thermal W ALD on W(110) using W((CH₃)₃CN)2(N(CH₃)₂)2 followed by O₃ and then H₂, doses: 10 Pa for 2 s then 100 Pa for 10 s then 100 Pa for 10 s, with 5 s purges by a mean-field microkinetic model on RPBE//rev-vdW-DF2 (worse than guessing on published processes) (remark: this model missed its lab check; the model has no sink for the precursor's carbon, so any that stays limits growth; saturation is unsure, as dense layers rebuild the surface; no growth of W; that may be false, as this functional puts deposition too far uphill) => net W deposition per ALD cycle at 400 °C 0.00 atoms/nm²